Relaxed structures from a DFT study of Cl on C's site next to Mg on Si's site in SiC (P63mc); 4H polytype, on the hexagonal site of C and the quasi-cubic site of Si

They can include metastable forms, forms that only their symmetry keeps from distorting, and reference structures, such as a clean host or a free molecule. Many lattices were held, and may come from another functional. Learned potentials proposed many of the starting structures, and made any amorphous part.

A supercell with the defect (79 C, 1 Cl, 1 Mg and 79 Si atoms, net moment 1 μB), relaxed in HSE06:
160
Lattice="-6.1558 10.6622 0 7.6948 -2.6655 -10.0772 -12.3116 -5.3311 0" pbc="T T T"
Si 1.522 -2.635 -10.076
Si 4.624 -2.624 -10.075
Si 0.021 -0.008 -10.066
Si 1.569 2.649 -10.062
Si 0.011 5.332 -10.065
Mg -4.908 2.494 -9.978
Si -3.088 5.657 -9.959
Si -1.044 2.37 -9.86
C -6.155 -5.329 -8.195
C -3.075 -5.332 -8.194
C -7.691 -2.667 -8.191
C -4.612 -2.661 -8.193
C -1.536 -2.663 -8.187
C 1.539 -2.665 -8.187
C 4.617 -2.661 -8.187
C -9.231 0.003 -8.194
C -6.153 0.006 -8.199
C -3.072 0.006 -8.191
C 0.004 -0.016 -8.173
C 3.076 0.001 -8.188
C -10.776 2.663 -8.192
C -7.691 2.666 -8.199
C 1.562 2.673 -8.171
C -6.153 5.334 -8.191
C -3.078 5.345 -8.16
C 0.001 5.33 -8.184
C -1.539 2.669 -8.121
C -4.611 2.672 -7.975
Si -4.616 -6.221 -7.575
Si -3.075 -3.553 -7.576
Si -0.005 -3.557 -7.558
Si -6.153 -3.549 -7.574
Si -7.688 -0.884 -7.57
Si -4.617 -0.876 -7.574
Si -1.543 -0.891 -7.556
Si 1.537 -0.892 -7.55
Si 4.616 -0.882 -7.566
Si -9.226 1.779 -7.571
Si 3.088 1.78 -7.552
Si -7.689 4.436 -7.572
Si 1.552 4.444 -7.552
Si 0.001 7.11 -7.557
Si -6.151 1.781 -7.521
Si -3.096 1.777 -7.521
Si 0.03 1.764 -7.544
Si -4.633 4.428 -7.524
Si -1.53 4.446 -7.539
Si -3.081 7.136 -7.53
C -7.707 -6.226 -5.676
C -9.231 -3.557 -5.66
C -6.157 -3.554 -5.677
C -3.078 -3.554 -5.675
C -10.774 -0.888 -5.658
C -7.697 -0.888 -5.674
C -4.619 -0.873 -5.674
C -1.542 -0.89 -5.658
C 1.534 -0.894 -5.662
C -12.317 1.775 -5.667
C -9.234 1.775 -5.676
C -10.775 4.44 -5.678
C -7.684 4.435 -5.673
C -1.541 4.444 -5.652
C -6.161 7.109 -5.66
C -3.085 7.11 -5.655
C -6.176 1.766 -5.631
C -3.057 1.766 -5.627
C 0.013 1.771 -5.646
C -4.617 4.466 -5.632
Si -6.175 -5.342 -5.08
Si -7.696 -2.658 -5.052
Si -4.619 -2.643 -5.096
Si -10.769 2.658 -5.056
Si -4.615 2.665 -5.053
Si -9.218 5.32 -5.093
Si -10.766 -2.666 -5.032
Si -1.539 -2.662 -5.046
Si -12.31 0.001 -5.033
Si -9.232 0.002 -5.044
Si -6.165 0.001 -5.037
Si -3.073 0.002 -5.033
Si -0.001 -0.003 -5.035
Si 3.068 -0.003 -5.044
Si -7.699 2.659 -5.036
Si -1.529 2.661 -5.028
Si -6.153 5.336 -5.032
Si -3.08 5.334 -5.024
Si -4.624 7.997 -5.033
Si -1.544 7.993 -5.043
C -9.248 -5.34 -3.171
C -7.693 -2.653 -3.171
C -4.619 -2.648 -3.184
C -9.231 0.002 -3.155
C -13.864 2.657 -3.171
C -10.764 2.657 -3.179
C -4.616 2.664 -3.156
C -12.34 5.315 -3.172
C -9.224 5.322 -3.182
C -10.768 -2.665 -3.144
C -12.311 0.001 -3.146
C -6.155 -0.002 -3.147
C -3.083 -0.004 -3.142
C -0.007 -0.005 -3.148
C -7.697 2.669 -3.149
C -1.534 2.667 -3.141
C -6.163 5.33 -3.145
C -3.079 5.328 -3.143
C -7.7 7.996 -3.149
C -4.624 7.992 -3.147
Si -10.787 6.215 -2.871
Si -10.778 -4.445 -2.518
Si -7.74 -4.42 -2.521
Si -12.307 -1.775 -2.515
Si -9.232 -1.771 -2.515
Si -6.17 -1.77 -2.536
Si -3.072 -1.769 -2.53
Si -13.853 0.885 -2.514
Si -10.768 0.887 -2.517
Si -7.697 0.89 -2.52
Si -4.619 0.894 -2.523
Si -1.538 0.891 -2.52
Si -12.313 3.502 -2.522
Si -9.24 3.537 -2.533
Si -6.15 3.549 -2.523
Si -15.39 3.553 -2.525
Si -3.079 3.551 -2.519
Si -7.687 6.223 -2.526
Si -4.615 6.216 -2.514
Si -6.155 8.885 -2.517
C -12.311 3.335 -0.717
C -14.04 6.33 -0.714
Cl -10.701 6.257 -0.653
C -10.824 -4.444 -0.626
C -12.311 -1.776 -0.623
C -6.176 -1.755 -0.631
C -9.243 -1.747 -0.621
C -13.87 0.846 -0.623
C -10.752 0.864 -0.622
C -7.692 0.888 -0.624
C -4.622 0.889 -0.623
C -1.545 0.897 -0.625
C -9.237 3.503 -0.647
C -6.139 3.545 -0.632
C -3.081 3.54 -0.624
C -15.389 3.555 -0.632
C -7.652 6.24 -0.636
C -4.603 6.215 -0.622
C -9.221 8.913 -0.622
C -6.161 8.882 -0.622
Si -13.848 -2.659 -0.007
Si -10.775 -2.665 -0.011
Si -7.737 -2.672 -0.011
Si -12.307 -0.002 -0.01
Si -9.235 0.001 0
Si -0.018 -0.001 -0.003
Si -13.847 2.621 -0.03
Si -10.795 2.636 -0.015
Si -4.614 2.663 -0.003
Si -3.08 5.311 -0.003
Si -15.426 5.354 -0.029
Si -4.611 7.994 -0.005
